triclinic C16H10AgF6N4O2Sb [#2] by r2SCAN+rVV10 → 2p-projected electron count per C site in the occupied bands 2.6, C 2p-band center vs. VBM (occupied states) -5.05 eV, 2p-projected electron count per O site in the occupied bands 4.4, O 2p-band center vs. VBM (occupied states) -4.42 eV, 2p-projected electron count per N site in the occupied bands 3.5, N 2p-band center vs. VBM (occupied states) -4.08 eV
monoclinic C8H5CrNO3 [#14] by r2SCAN+rVV10 → 2p-projected electron count per N site in the occupied bands 3.6, N 2p-band center vs. VBM (occupied states) -4.49 eV, 1s-projected electron count per H site in the occupied bands 0.7, H 1s-band center vs. VBM (occupied states) -6.83 eV, 3d-projected electron count per Cr site in the occupied bands 5.2, Cr 3d-band center vs. VBM (occupied states) -1.33 eV
monoclinic ZnSbO2Cl [#11] by r2SCAN+rVV10 → 3d-projected electron count per Zn site in the occupied bands 10, Zn 3d-band center vs. VBM (occupied states) -5.48 eV, 5s-projected electron count per Sb site in the occupied bands 1.6, Sb 5s-band center vs. VBM (occupied states) -6.36 eV, 5p-projected electron count per Sb site in the occupied bands 1.5, Sb 5p-band center vs. VBM (occupied states) -3.95 eV
cubic Ir2Bi2O7 [#227] by DFT-r2SCAN → 6s-projected electron count per Bi site in the occupied bands 1.8, barycentre of the filled part of the Bi 6s band referenced to the Fermi energy -9.63 eV, 6p-projected electron count per Bi site in the occupied bands 1.3, barycentre of the filled part of the Bi 6p band referenced to the Fermi energy -5.28 eV, 5d-projected electron count per Ir site in the occupied bands 6.8, barycentre of the filled part of the Ir 5d band referenced to the Fermi energy -3.31 eV
cubic perovskite CsHgF3 [Pm-3m] by DFT-r2SCAN → 5p-projected electron count per Cs site in the occupied bands 6.0, Cs 5p-band center vs. VBM (occupied states) -6.20 eV, 5d-projected electron count per Hg site in the occupied bands 9.9, Hg 5d-band center vs. VBM (occupied states) -4.44 eV, 2p-projected electron count per F site in the occupied bands 5.8, F 2p-band center vs. VBM (occupied states) -2.72 eV
cubic Cr3B7O13Br by r2SCAN+U → 3d-projected electron count per Cr site in the occupied bands 4.4, Cr 3d-band center vs. VBM (occupied states) -1.59 eV, 2p-projected electron count per B site in the occupied bands 1.1, B 2p-band center vs. VBM (occupied states) -8.22 eV, 2p-projected electron count per O site in the occupied bands 4.9, O 2p-band center vs. VBM (occupied states) -6.08 eV
trigonal InPd2Se3 [#164] by DFT-r2SCAN → 4d-projected electron count per Pd site in the occupied bands 8.9, barycentre of the filled part of the Pd 4d band referenced to the Fermi energy -3.80 eV, 5s-projected electron count per In site in the occupied bands 1.5, barycentre of the filled part of the In 5s band referenced to the Fermi energy -4.82 eV, 5p-projected electron count per In site in the occupied bands 1.4, 4p-projected electron count per Se site in the occupied bands 4.3
Y2RuZn2 [Immm] by DFT-r2SCAN → 4d-projected electron count per Y site in the occupied bands 2.3, barycentre of the filled part of the Y 4d band referenced to the Fermi energy -1.82 eV, 4d-projected electron count per Ru site in the occupied bands 7.7, barycentre of the filled part of the Ru 4d band referenced to the Fermi energy -1.72 eV, 3d-projected electron count per Zn site in the occupied bands 9.9, barycentre of the filled part of the Zn 3d band referenced to the Fermi energy -7.32 eV
monoclinic C5H7AgO2 [#14] by r2SCAN+rVV10 → 2p-projected electron count per O site in the occupied bands 4.7, O 2p-band center vs. VBM (occupied states) -4.09 eV
cubic TiZrAmEuO6 [#216] by r2SCAN+U → 5f-projected electron count per Am site in the occupied bands 6.8, barycentre of the filled part of the Am 5f band referenced to the Fermi energy -0.32 eV, 4d-projected electron count per Zr site in the occupied bands 1.8, barycentre of the filled part of the Zr 4d band referenced to the Fermi energy -6.30 eV, 3d-projected electron count per Ti site in the occupied bands 1.9, barycentre of the filled part of the Ti 3d band referenced to the Fermi energy -6.13 eV
trigonal Dy2O2CN2 [#164] by DFT-r2SCAN → 5d-projected electron count per Dy site in the occupied bands 1.2, Dy 5d-band center vs. VBM (occupied states) -2.91 eV, 2p-projected electron count per C site in the occupied bands 1.9, C 2p-band center vs. VBM (occupied states) -4.55 eV, 2p-projected electron count per O site in the occupied bands 4.9, O 2p-band center vs. VBM (occupied states) -2.13 eV
ZrV4W [F-43m] by DFT-r2SCAN → 4d-projected electron count per Zr site in the occupied bands 3.2, barycentre of the filled part of the Zr 4d band referenced to the Fermi energy -1.41 eV, 3d-projected electron count per V site in the occupied bands 4.0, barycentre of the filled part of the V 3d band referenced to the Fermi energy -1.16 eV, 5d-projected electron count per W site in the occupied bands 5.0, barycentre of the filled part of the W 5d band referenced to the Fermi energy -1.48 eV
monoclinic V4Zn4Cs2O15 [#15] by DFT-r2SCAN → 5p-projected electron count per Cs site in the occupied bands 6.0, Cs 5p-band center vs. VBM (occupied states) -5.81 eV, 3d-projected electron count per Zn site in the occupied bands 9.9, Zn 3d-band center vs. VBM (occupied states) -4.05 eV, 3d-projected electron count per V site in the occupied bands 3.0, V 3d-band center vs. VBM (occupied states) -2.94 eV
tetragonal Ni14GeAs [#123] by DFT-r2SCAN → 4s-projected electron count per As site in the occupied bands 1.7, barycentre of the filled part of the As 4s band referenced to the Fermi energy -12.71 eV, 4p-projected electron count per As site in the occupied bands 3.7, barycentre of the filled part of the As 4p band referenced to the Fermi energy -5.78 eV
ScRhGa4 [Cmcm] by DFT-r2SCAN → 3d-projected electron count per Sc site in the occupied bands 1.8, barycentre of the filled part of the Sc 3d band referenced to the Fermi energy -2.03 eV, 4d-projected electron count per Rh site in the occupied bands 8.4, barycentre of the filled part of the Rh 4d band referenced to the Fermi energy -3.00 eV, 4s-projected electron count per Ga site in the occupied bands 1.1, barycentre of the filled part of the Ga 4s band referenced to the Fermi energy -6.63 eV
KAgCr2O7 [Pnma] by DFT-r2SCAN → 2p-projected electron count per O site in the occupied bands 4.7, O 2p-band center vs. VBM (occupied states) -3.33 eV
RbBiZnS3 [P21/m] by r2SCAN+rVV10 → 4p-projected electron count per Rb site in the occupied bands 6.0, Rb 4p-band center vs. VBM (occupied states) -10.18 eV, 6s-projected electron count per Bi site in the occupied bands 2.0, Bi 6s-band center vs. VBM (occupied states) -9.55 eV, 6p-projected electron count per Bi site in the occupied bands 2.2, 3d-projected electron count per Zn site in the occupied bands 10
Tl2CaThSe4 [P2/m] by r2SCAN+rVV10 → 4p-projected electron count per Se site in the occupied bands 4.7, Se 4p-band center vs. VBM (occupied states) -2.25 eV
Tl2Ag2Se3S [C2] by r2SCAN+rVV10 → 6s-projected electron count per Tl site in the occupied bands 1.3, barycentre of the filled part of the Tl 6s band referenced to the Fermi energy -6.69 eV, 6p-projected electron count per Tl site in the occupied bands 1.5, 4d-projected electron count per Ag site in the occupied bands 9.8, barycentre of the filled part of the Ag 4d band referenced to the Fermi energy -3.45 eV, 4p-projected electron count per Se site in the occupied bands 4.6
triclinic C4H9Br2NO2Pb2 [#2] by r2SCAN+rVV10 → 2p-projected electron count per N site in the occupied bands 3.7, N 2p-band center vs. VBM (occupied states) -5.14 eV, 1s-projected electron count per H site in the occupied bands 0.7, H 1s-band center vs. VBM (occupied states) -5.44 eV, 6s-projected electron count per Pb site in the occupied bands 1.9, Pb 6s-band center vs. VBM (occupied states) -5.99 eV
orthorhombic Nb2Am2O7 [#36] by DFT-r2SCAN → 2p-projected electron count per O site in the occupied bands 4.8, barycentre of the filled part of the O 2p band referenced to the Fermi energy -5.54 eV
hexagonal CoCa6N5 [#193] by DFT-r2SCAN → 3d-projected electron count per Co site in the occupied bands 7.2, Co 3d-band center vs. VBM (occupied states) -3.74 eV, 2p-projected electron count per N site in the occupied bands 4.7, N 2p-band center vs. VBM (occupied states) -1.93 eV
EuSiF6 [R-3m] by DFT-r2SCAN → 5d-projected electron count per Eu site in the occupied bands 0.5, Eu 5d-band center vs. VBM (occupied states) -8.95 eV, 4f-projected electron count per Eu site in the occupied bands 7.0, Eu 4f-band center vs. VBM (occupied states) -0.06 eV, 3p-projected electron count per Si site in the occupied bands 0.6, Si 3p-band center vs. VBM (occupied states) -10.62 eV
C18H13ClN2O [P-1] by r2SCAN+rVV10 → 2p-projected electron count per N site in the occupied bands 3.8, N 2p-band center vs. VBM (occupied states) -5.49 eV, 3p-projected electron count per Cl site in the occupied bands 5.1, Cl 3p-band center vs. VBM (occupied states) -3.86 eV
tetragonal NiLaSiH [#129] by DFT-r2SCAN → 3p-projected electron count per Si site in the occupied bands 3.0, barycentre of the filled part of the Si 3p band referenced to the Fermi energy -3.00 eV, 1s-projected electron count per H site in the occupied bands 1.1, barycentre of the filled part of the H 1s band referenced to the Fermi energy -4.07 eV
orthorhombic PbBa [#63] by DFT-r2SCAN → 5p-projected electron count per Ba site in the occupied bands 5.9, barycentre of the filled part of the Ba 5p band referenced to the Fermi energy -14.45 eV, 6s-projected electron count per Pb site in the occupied bands 1.7, barycentre of the filled part of the Pb 6s band referenced to the Fermi energy -8.48 eV, 6p-projected electron count per Pb site in the occupied bands 3.5, barycentre of the filled part of the Pb 6p band referenced to the Fermi energy -1.69 eV
tetragonal Ga2MgY [#123] by DFT-r2SCAN → 4d-projected electron count per Y site in the occupied bands 2.5, barycentre of the filled part of the Y 4d band referenced to the Fermi energy -2.07 eV, 4s-projected electron count per Ga site in the occupied bands 1.2, barycentre of the filled part of the Ga 4s band referenced to the Fermi energy -6.13 eV, 4p-projected electron count per Ga site in the occupied bands 2.4, barycentre of the filled part of the Ga 4p band referenced to the Fermi energy -2.37 eV
tetragonal InPt12Mg3 [#123] by DFT-r2SCAN → 5d-projected electron count per Pt site in the occupied bands 9.0, barycentre of the filled part of the Pt 5d band referenced to the Fermi energy -3.27 eV, 5s-projected electron count per In site in the occupied bands 1.2, barycentre of the filled part of the In 5s band referenced to the Fermi energy -6.27 eV, 5p-projected electron count per In site in the occupied bands 2.1, barycentre of the filled part of the In 5p band referenced to the Fermi energy -4.73 eV
orthorhombic Ir5NiY6 [#65] by DFT-r2SCAN → 4d-projected electron count per Y site in the occupied bands 2.1, barycentre of the filled part of the Y 4d band referenced to the Fermi energy -2.79 eV, 3d-projected electron count per Ni site in the occupied bands 8.9, barycentre of the filled part of the Ni 3d band referenced to the Fermi energy -1.60 eV, 5d-projected electron count per Ir site in the occupied bands 8.1, barycentre of the filled part of the Ir 5d band referenced to the Fermi energy -2.60 eV
C15H6BrF4N [P-1] by r2SCAN+rVV10 → 4p-projected electron count per Br site in the occupied bands 4.9, Br 4p-band center vs. VBM (occupied states) -2.86 eV, 2p-projected electron count per F site in the occupied bands 5.2, F 2p-band center vs. VBM (occupied states) -6.59 eV
Ti3Ta3Pt2 [Pmm2] by DFT-r2SCAN → 3d-projected electron count per Ti site in the occupied bands 2.9, barycentre of the filled part of the Ti 3d band referenced to the Fermi energy -1.51 eV, 5d-projected electron count per Ta site in the occupied bands 4.1, barycentre of the filled part of the Ta 5d band referenced to the Fermi energy -2.26 eV, 5d-projected electron count per Pt site in the occupied bands 8.7, barycentre of the filled part of the Pt 5d band referenced to the Fermi energy -4.39 eV
TlNiAu2O6 [C2/c] by r2SCAN+U → 6s-projected electron count per Tl site in the occupied bands 0.9, Tl 6s-band center vs. VBM (occupied states) -5.47 eV, 6p-projected electron count per Tl site in the occupied bands 0.7, Tl 6p-band center vs. VBM (occupied states) -3.83 eV, 3d-projected electron count per Ni site in the occupied bands 8.1, Ni 3d-band center vs. VBM (occupied states) -3.69 eV